Computed values

formula	symmetry	case	theory	remark	result
initially adsorbate-free p(2×2) buckled-dimer Si0.5Ge0.5(100), bearing 3.3 adsorbed O atoms per nm²	-	reaction 1/2 O2(g) → O(surface), 1.23 nm² surface cell	HSE06//r²SCAN+rVV10	r2SCAN+rVV10 missed its lab check on metals; a rebuilt layer, which a real surface needn't reach; one random arrangement of the alloy	mean differential reaction energy over the range from zero to this coverage -3.81 eV; ΔE_r averaged over the coverage interval starting at 1.6 nm⁻² and ending at this coverage -3.92 eV
bare Cu(100) substrate	-	ordered monolayer of the thiol C6HF5S (R-SH → RS* + ½ H2, R = pentafluorophenyl), molecules packed at 2.63 per nm², 1 to a cell	rev-vdW-DF2	not checked against measurements; without the metal adatoms that real thiolates bind	energy of reaction per attached molecule starting from the unfunctionalised substrate and the gas (negative if downhill) -1.62 eV; monolayer formation energy per unit area from the uncoated surface and the gas (negative if favourable) -4.3 eV/nm²
AlCl3(ads) on RuAl(100) (Al-term., 11.2 CO/nm² preadsorbed)	-	surface cell area 1.07 nm²	rev-vdW-DF2	this method missed its lab check on clean surfaces; it may split as it lands; it binds differently on the clean surface	weakening of adsorption relative to the clean surface (positive if weaker) 2.25 eV
cubic yttria	Ia-3	Al–O complex (Al_Y–O_i), charge 0, C1 symmetry, local vibrational mode: the 2nd highest of 2, mainly a stretch of O-Al	HSE06 at r²SCAN's lattice	its lab check passed, but had no case like this; may lie within the host's longitudinal optical band	wave number within the harmonic approximation 647 cm^-1
zinc-blende gallium phosphide	-	N–vacancy complex (N_P–Va_Ga), charge -1, C3v symmetry, local vibrational mode: the 2nd highest of 2, in a phonon gap	DFT (r2SCAN)	its lab check passed, but had no case like this; the cell may be too small	wave number within the harmonic approximation 299 cm^-1; harmonic frequency calculated in the 64-atom host supercell with one k-point 310 cm^-1; harmonic vibrational frequency with the defect's ¹⁴N replaced by ¹⁵N 294 cm^-1
gas-phase oxidative addition of SiH4 to RuH2(PF3)3 to form RuH3(SiH3)(PF3)3	-	-	PBE0-D3(BJ)//ωB97X-D3(BJ)	the same calculation in ωB97M-V missed its lab check on transition metals' reaction enthalpies; an atom bridges the metal and another atom in the product; the path may end in a higher isomer of the product	ΔH_r(T = 298 K) -115.2 kJ mol⁻¹
a single F adatom on Mo(211)	-	-	DFT-PBEsol	the same calculation in r2SCAN+rVV10 missed its lab check on barriers	lowest hopping diffusion barrier 0.392 eV; hopping diffusion barrier along the second easiest direction 1.102 eV
interstitial Hf in amorphous Si3N4	-	charge state +4, E_F at midgap, averaged over the lowest-energy site of each cell	HSE06 on r²SCAN geometries	not checked against measurements; a learned potential made the glass; the guest binds to a flaw of the glass in some cells	solution energy with a gas-phase Hf atom as reference -4.35 eV
the gas-phase protolysis Si(CH3)4 + CH3SH → Si(CH3)3(SCH3) + CH4	-	-	transition-state theory with Eckart tunneling on r²SCAN-D4//ωB97X-D3(BJ)	the same calculation in ωB97M-V missed its lab check on rates	log10 of the high-pressure-limit rate constant (cm³ molecule⁻¹ s⁻¹) at 100 °C -42.8; log10 of the high-pressure-limit rate constant (cm³ molecule⁻¹ s⁻¹) at 200 °C -36.7; log10 of the high-pressure-limit rate constant (cm³ molecule⁻¹ s⁻¹) at 300 °C -32.7; log10 of the high-pressure-limit rate constant (cm³ molecule⁻¹ s⁻¹) at 400 °C -29.9
gaseous Fe(iPr-amd)	-	name: (N,N'-diisopropylacetamidinato)iron	G0W0@ωB97X-D3(BJ)//ωB97X-D3(BJ)	not checked against measurements; a ground state's spin is unsure	negative of the energy of occupied level 1 relative to vacuum, counted from the highest, degenerate levels grouped 6.2 eV; negative of the energy of occupied level 2 relative to vacuum, counted from the highest, degenerate levels grouped 7.8 eV; negative of the energy of occupied level 3 relative to vacuum, counted from the highest, degenerate levels grouped 8.2 eV; negative of the energy of occupied level 4 relative to vacuum, counted from the highest, degenerate levels grouped 9.6 eV; negative of the energy of occupied level 5 relative to vacuum, counted from the highest, degenerate levels grouped 10.4 eV; negative of the energy of occupied level 6 relative to vacuum, counted from the highest, degenerate levels grouped 10.5 eV
BN (boron nitride)	-	recoiling B atom, hexagonal BN structure, atom with 3 N neighbours, 192 atoms at 0 K, lattice from r2SCAN+rVV10, recoil direction [0.37 -1 0.63 0.62] (58° from a bond), passing 0.6 Å from the N atom 4.1 Å along the path	r²SCAN molecular dynamics	not checked against measurements	threshold displacement energy for any permanent damage 37.4 eV; minimum recoil energy to create a vacancy–interstitial pair of either the recoiling atom or another atom 37.4 eV
amorphous In-Ga-Zn oxide (In:Ga:Zn = 3:2:1)	-	O atom (bonded to 2 In, 1 Ga and 1 Zn; 2.58 Å from the defect) at an O vacancy holding one H (charge -1; as H on metal; the missing O was bonded to 1 In, 2 Ga and 1 Zn; nearest metals Ga at 1.8 Å, In at 1.9 Å, Ga at 2.3 Å, Zn at 2.3 Å and Ga at 3.5 Å)	LAK on r²SCAN geometries	such values missed their lab check; a learned potential made the glass; metals trap two of the electrons, and in HSE06 such forms are almost never as stable as charge +1	¹⁷O quadrupole coupling constant (C_Q) -1.97 MHz